Task: estimate the PBEsol result for the (110) facet of Ru2PtNiAl4 (P4mm, #99) (8.5 Å thin film).
Answer: surface energy 2.01 J/m2

Q: What does PBEsol give for the (010) facet of Hg2Zn3S5 (Imm2, #44) (9.9 Å thin film)?
A: The ionization energy is 5.64 eV.